SiH2(NH2)–NHSiH3 + H3PO4 reaction in water (Si–N cleavage, cluster model of H-rich nitride or polysilazane), 3 added explicit waters, c(etchant) = 1 mol/L, along the associative path by LC-ωPBE-D3(BJ)/SMD//B3LYP-D4 (remark: this method missed its lab check; the change with temperature is unreliable; probably overstates the barrier, as another protonated group would leave first; ωB97M-V's Si-N barriers are far below those from measured etch rates) → log10 of the Eyring rate per bond in s⁻¹ (80 °C, 1 mol/L of etchant) 7.9, log10 of the Eyring rate per bond in s⁻¹ (160 °C, 1 mol/L of etchant) 8.8
Ge cluster model GeH2(OH)-GeH3 undergoing Ge-Ge oxidation by peroxyacetic acid in water, multistep oxidation in 1 M etchant with 3 extra explicit solvent waters by PBE0-D3(BJ)/SMD//B3LYP-D4 (remark: this method missed its lab check; the change with temperature is unreliable; B3LYP-D4 and ωB97M-V disagree, so the saddle may be misplaced; ωB97M-V's barriers for Ge and SiGe are far above those from measured etch rates) → log10 of the Eyring rate per bond in s⁻¹ (80 °C, 1 mol/L of etchant) -2.0
the aqueous cleavage of the Ge-Sn bond of GeH3-SnH3 (a cluster model of GeSn) by water, 3 further explicit waters, in pure water, direct path with no adduct by ωB97M-V/C-PCM//B3LYP-D4 (remark: this method missed its lab check; the change with temperature is unreliable) → log10 of the Eyring rate per bond in s⁻¹ (80 °C, in pure water) -10.2, log10 of the Eyring rate per bond in s⁻¹ (160 °C, in pure water) -7.1
the aqueous cleavage of the Ge-Si bond of Ge(SiH3)(OH)2-SiH3 (a cluster model of SiGe) by water (helped by NH3), 3 further explicit waters, etchant at 1 mol/L, associative path by r2SCAN-D4/SMD//B3LYP-D4 (remark: this method missed its lab check; the change with temperature is unreliable; ωB97M-V's barriers for Ge and SiGe are far above those from measured etch rates) → log10 of the Eyring rate per bond in s⁻¹ (80 °C, 1 mol/L of etchant) -3.6
aqueous oxidation of the Ge-Ge bond of GeH3-GeH3 (a cluster model of germanium) by HO2⁻, microsolvated by 3 additional waters, 1 mol/L etchant, concerted oxidation by r2SCAN-D4/SMD//B3LYP-D4 (remark: this method missed its lab check; the change with temperature is unreliable; ωB97M-V's barriers for Ge and SiGe are far above those from measured etch rates) → log10 of the Eyring rate per bond in s⁻¹ (80 °C, 1 mol/L of etchant) -0.4
HF-assisted Si-O hydrolysis step in aqueous etching of SiO2 (modeled by the SiF3-OSi(OH)3 cluster), 3 added explicit waters, c(etchant) = 1 mol/L, along the associative path by ωB97M-V/C-PCM//B3LYP-D4 (remark: this method missed its lab check; the change with temperature is unreliable) → log10 of the Eyring rate per bond in s⁻¹ (80 °C, 1 mol/L of etchant) 2.9
the aqueous cleavage of the Si-Ge bond of Si(GeH3)2(OH)-GeH3 (a cluster model of SiGe) by HF, 3 further explicit waters, etchant at 1 mol/L, associative path by r2SCAN-D4/SMD//B3LYP-D4 (remark: this method missed its lab check; the change with temperature is unreliable; ωB97M-V's barriers for Ge and SiGe are far above those from measured etch rates) → log10 of the Eyring rate per bond in s⁻¹ (80 °C, 1 mol/L of etchant) 0.5
Si–O scission in Si(OH)3-OH by H2PO4⁻(aq), 3 added explicit waters, c(etchant) = 1 mol/L, along the associative path by LC-ωPBE-D3(BJ)/SMD//B3LYP-D4 (remark: this method missed its lab check; the change with temperature is unreliable) → log10 of the Eyring rate per bond in s⁻¹ (80 °C, 1 mol/L of etchant) 3.2, log10 of the Eyring rate per bond in s⁻¹ (160 °C, 1 mol/L of etchant) 3.3
aqueous cleavage of the Si-O bond of Si(OPO(OH)2)(OSiH3)2-OSiH3 (a cluster model of SiO2) by H3PO4, 3 added explicit waters, c(etchant) = 1 mol/L, along the associative path by r2SCAN-D4/SMD//B3LYP-D4 (remark: this method missed its lab check; the change with temperature is unreliable) → log10 of the Eyring rate per bond in s⁻¹ (80 °C, 1 mol/L of etchant) 5.4, log10 of the Eyring rate per bond in s⁻¹ (160 °C, 1 mol/L of etchant) 5.4
aqueous-phase reaction of HF2⁻ with the hydrogen-terminated Si10 cage that cleaves the Si(OH)-Si bond at a corner representing the (111) surface, 3 added explicit waters, c(etchant) = 1 mol/L, along the associative path by PBE0-D3(BJ)/SMD//B3LYP-D4 (remark: this method missed its lab check; the change with temperature is unreliable) → log10 of the Eyring rate per bond in s⁻¹ (80 °C, 1 mol/L of etchant) -0.2
Si-O cleavage by aqueous OH⁻ etchant in a SiF3-OB(OH)2 cluster model of BSG (borosilicate glass), 3 added explicit waters, c(etchant) = 1 mol/L, along the associative path by ωB97M-V/C-PCM//B3LYP-D4 (remark: this method missed its lab check; the change with temperature is unreliable) → log10 of the Eyring rate per bond in s⁻¹ (80 °C, 1 mol/L of etchant) 2.5
the aqueous cleavage of the Si-N bond of Si(CH3)3-NHSiH3 (a cluster model of SiCN) by acid hydrolysis with H3O⁺, 3 further explicit waters, etchant at 1 mol/L, associative path by ωB97M-V/C-PCM//B3LYP-D4 (remark: this method missed its lab check; the change with temperature is unreliable; ωB97M-V's Si-N barriers are far below those from measured etch rates) → log10 of the Eyring rate per bond in s⁻¹ (80 °C, 1 mol/L of etchant) 6.8, log10 of the Eyring rate per bond in s⁻¹ (160 °C, 1 mol/L of etchant) 6.3
Ti–N bond scission in TiF3-NH2 (oxidized Ti nitride surface cluster) by aqueous HF in the presence of H3O⁺, 1 M pre-complexed etchant, +3 explicit H2O, new metal-ligand bond forms first by ωB97M-V/C-PCM//B3LYP-D4 (remark: this method missed its lab check; the change with temperature is unreliable; the metal has fewer neighbors than in many solids, so may react far more easily than its film; the metal may hold too few waters; ωB97M-V's barriers on metals are below measured ones) → log10 of the Eyring rate per bond in s⁻¹ (80 °C, 1 mol/L of preassociated etchant) 2.0
splitting by F⁻, with water as the solvent, of the Sn–N bond in the Sn(OH)3-NHSn(OH)3 cluster used to model the oxidised surface of a nitride of tin, 3 extra explicit H2O, [etchant] = 1 M, incoming ligand coordinates to the metal first by r2SCAN-D4/SMD//B3LYP-D4 (remark: this method missed its lab check; the change with temperature is unreliable; the metal has fewer neighbors than in many solids, so may react far more easily than its film; the metal may hold too few waters; ωB97M-V's barriers on metals are below measured ones; forms with a further bridge, which can be much lower, were left out) → log10 of the Eyring rate per bond in s⁻¹ (80 °C, 1 mol/L of etchant) 1.6
the aqueous cleavage of the Si-O bond of Si(OSiH3)3-OSiH3 (a cluster model of SiO2) by acid hydrolysis with H3O⁺, 3 further explicit waters, etchant at 1 mol/L, associative path by LC-ωPBE-D3(BJ)/SMD//B3LYP-D4 (remark: this method missed its lab check; the change with temperature is unreliable; the vibrations don't confirm a saddle; probably too high, as the hydronium must stay beside the bond) → log10 of the Eyring rate per bond in s⁻¹ (80 °C, 1 mol/L of etchant) -3.5, log10 of the Eyring rate per bond in s⁻¹ (160 °C, 1 mol/L of etchant) -2.5
aqueous cleavage of the Si-H bond of Si(SiH3)(PH2)(OH)-H (a cluster model of silicon with phosphorus) by F⁻, 3 added explicit waters, c(etchant) = 1 mol/L, along the associative path by DLPNO-CCSD(T)/CBS//B3LYP-D4 plus ωB97M-V/SMD solvation (remark: this method missed its lab check; the change with temperature is unreliable; rough, as its top isn't a saddle) → log10 of the Eyring rate per bond in s⁻¹ (80 °C, 1 mol/L of etchant) -2.7
the aqueous cleavage of the Si-Sb bond of SiH2(OH)-SbH2 (a cluster model of antimony-doped silicon) by HF2⁻, 3 further explicit waters, etchant at 1 mol/L, associative path by ωB97M-V/C-PCM//B3LYP-D4 (remark: this method missed its lab check; the change with temperature is unreliable; the vibrations don't confirm a saddle) → log10 of the Eyring rate per bond in s⁻¹ (80 °C, 1 mol/L of etchant) 4.4
H3PO4-promoted aqueous Si–F hydrolysis in Si(SiH3)3–F (a model cluster for Si after halogen etching), 3 additional explicit water molecules, 1 M etchant, direct pathway without adduct formation by ωB97M-V/C-PCM//B3LYP-D4 (remark: this method missed its lab check; the change with temperature is unreliable) → log10 of the Eyring rate per bond in s⁻¹ (80 °C, 1 mol/L of etchant) -1.2, log10 of the Eyring rate per bond in s⁻¹ (160 °C, 1 mol/L of etchant) -0.5
Ga–As bond oxidation in Ga(OH)2(H2O)-AsH2 (GaAs model cluster) by aqueous HO2⁻, multistep oxidation in 1 M etchant with 3 extra explicit solvent waters by LC-ωPBE-D3(BJ)/SMD//B3LYP-D4 (remark: this method missed its lab check; the change with temperature is unreliable; leaves out a competing branch in which the oxidant splits; B3LYP-D4 and ωB97M-V disagree, so the saddle may be misplaced; the metal has fewer neighbors than in many solids, so may react far more easily than its film; the metal may hold too few waters; ωB97M-V's barriers on metals are below measured ones) → log10 of the Eyring rate per bond in s⁻¹ (80 °C, 1 mol/L of etchant) -4.2
the aqueous cleavage of the Si-N bond of Si(OH)3-NH2 (a cluster model of silicon nitride) by HF with acetic acid, 3 further explicit waters, etchant at 1 mol/L, its parts already together, associative path by r2SCAN-D4/SMD//B3LYP-D4 (remark: this method missed its lab check; the change with temperature is unreliable; ωB97M-V's Si-N barriers are far below those from measured etch rates) → log10 of the Eyring rate per bond in s⁻¹ (80 °C, 1 mol/L of preassociated etchant) 10.7
OH⁻-induced splitting of the Si–N bond of the water-solvated silicon nitride cluster Si(NH2)3-NHSiH3, 3 added explicit waters, c(etchant) = 1 mol/L, along the associative path by LC-ωPBE-D3(BJ)/SMD//B3LYP-D4 (remark: this method missed its lab check; the change with temperature is unreliable; ωB97M-V's Si-N barriers are far below those from measured etch rates) → log10 of the Eyring rate per bond in s⁻¹ (80 °C, 1 mol/L of etchant) 0.9
Si–C bond cleavage in Si(OH)2F-CH2SiH3 (SiC or SiCO cluster model) via acid hydrolysis with H3O⁺ in water, 3 additional explicit water molecules, 1 M etchant, direct pathway without adduct formation by DLPNO-CCSD(T)/CBS//B3LYP-D4 plus ωB97M-V/SMD solvation (remark: this method missed its lab check; the change with temperature is unreliable; probably too high, as the hydronium must stay beside the bond) → log10 of the Eyring rate per bond in s⁻¹ (80 °C, 1 mol/L of etchant) -15.1, log10 of the Eyring rate per bond in s⁻¹ (160 °C, 1 mol/L of etchant) -11.8
the aqueous cleavage of the Si-O bond of Si(OH)3-OH by HF2⁻, 3 further explicit waters, etchant at 1 mol/L, associative path by ωB97M-V/C-PCM//B3LYP-D4 (remark: this method missed its lab check; the change with temperature is unreliable) → log10 of the Eyring rate per bond in s⁻¹ (80 °C, 1 mol/L of etchant) 3.5
Ge–Si bond oxidation in Ge(SiH3)F2-SiH3 (SiGe model cluster) by aqueous HO2⁻, multistep oxidation in 1 M etchant with 3 extra explicit solvent waters by r2SCAN-D4/SMD//B3LYP-D4 (remark: this method missed its lab check; the change with temperature is unreliable; ωB97M-V's barriers for Ge and SiGe are far above those from measured etch rates) → log10 of the Eyring rate per bond in s⁻¹ (80 °C, 1 mol/L of etchant) 4.7
wet-chemical scission of the gallium silicate model compound Si(OH)3–OGa(OH)2(H2O) at its Si–O linkage by F⁻ in aqueous medium, 3 added explicit waters, c(etchant) = 1 mol/L, along the associative path by PBE0-D3(BJ)/SMD//B3LYP-D4 (remark: this method missed its lab check; the change with temperature is unreliable; a lower path may exist; the metal has fewer neighbors than in many solids, so may react far more easily than its film; the metal may hold too few waters; forms with a further bridge, which can be much lower, were left out) → log10 of the Eyring rate per bond in s⁻¹ (80 °C, 1 mol/L of etchant) 1.7
aqueous cleavage of the Si-O bond of Si(OCH3)2(CH2OC(O)(C(CH3)(=CH2)))-OCH3 by OH⁻, 3 added explicit waters, c(etchant) = 1 mol/L, along the associative path by ωB97M-V/C-PCM//B3LYP-D4 (remark: this method missed its lab check; the change with temperature is unreliable) → log10 of the Eyring rate per bond in s⁻¹ (80 °C, 1 mol/L of etchant) 2.9
HF2⁻-induced splitting of the Si–N bond of the water-solvated silicon nitride cluster Si(NH2)3-N(SiH3)2, 3 added explicit waters, c(etchant) = 1 mol/L, along the associative path by ωB97M-V/C-PCM//B3LYP-D4 (remark: this method missed its lab check; the change with temperature is unreliable; probably overstates the barrier, as another protonated group would leave first; ωB97M-V's Si-N barriers are far below those from measured etch rates) → log10 of the Eyring rate per bond in s⁻¹ (80 °C, 1 mol/L of etchant) -2.5
the aqueous oxidation of the Si-Si bond of Si(OH)3-SiH3 (a cluster model of silicon) by H2O2 with HF, 3 further explicit waters, etchant at 1 mol/L, its parts already together, multistep oxidation by r2SCAN-D4/SMD//B3LYP-D4 (remark: this method missed its lab check; the change with temperature is unreliable) → log10 of the Eyring rate per bond in s⁻¹ (80 °C, 1 mol/L of preassociated etchant) 3.1
aqueous reaction of water with the SiGe model cluster GeH2(OH)-SiH3 that breaks the Ge–Si bond, neat H₂O, direct path not via an adduct, 3 added explicit H₂O by r2SCAN-D4/SMD//B3LYP-D4 (remark: this method missed its lab check; the change with temperature is unreliable; ωB97M-V's barriers for Ge and SiGe are far above those from measured etch rates) → log10 of the Eyring rate per bond in s⁻¹ (80 °C, in pure water) -12.0, log10 of the Eyring rate per bond in s⁻¹ (160 °C, in pure water) -8.8
the aqueous cleavage of the Ge-Ge bond of GeH2(GeH3)-GeH3 (a cluster model of germanium) by water (helped by H3PO4), 3 further explicit waters, etchant at 1 mol/L, direct path with no adduct by r2SCAN-D4/SMD//B3LYP-D4 (remark: this method missed its lab check; the change with temperature is unreliable; ωB97M-V's barriers for Ge and SiGe are far above those from measured etch rates) → log10 of the Eyring rate per bond in s⁻¹ (80 °C, 1 mol/L of etchant) -14.9, log10 of the Eyring rate per bond in s⁻¹ (160 °C, 1 mol/L of etchant) -11.6
the aqueous cleavage of the Si-N bond of Si(NH2)2(OH)-NHSiH3 (a cluster model of silicon nitride) by water (helped by HF), 3 further explicit waters, etchant at 1 mol/L, associative path by PBE0-D3(BJ)/SMD//B3LYP-D4 (remark: this method missed its lab check; the change with temperature is unreliable; probably overstates the barrier, as another protonated group would leave first; ωB97M-V's Si-N barriers are far below those from measured etch rates) → log10 of the Eyring rate per bond in s⁻¹ (80 °C, 1 mol/L of etchant) 5.3
B–F bond cleavage in [B(OH)F2-F]⁻ by OH⁻ in aqueous solution, microsolvated by 3 additional H2O, c(etchant) = 1 mol/L, dissociative path by ωB97M-V/C-PCM//B3LYP-D4 (remark: this method missed its lab check; the change with temperature is unreliable; continuum solvation is poor at so high a charge) → log10 of the Eyring rate per bond in s⁻¹ (80 °C, 1 mol/L of etchant) -1.7